Calculated properties

We ran r2SCAN+rVV10 on a C atom (in C4F5; bonded to 2 F and C) of reacted hexafluorobutadiene (split into F (on Hf) and C4F5 (on O)) on hydroxylated monoclinic HfO2(-111), with 2.3 terminal OH, 2.3 bridging OH and 2.3 H2O per nm² (coverage 0.76 per nm²) (remark: other products may be lower) and found that its bond length C-F is 1.31 Å, its bond length C-C is 1.33 Å and its height above the adsorbate-free surface's top heavy atom is 4.0 Å.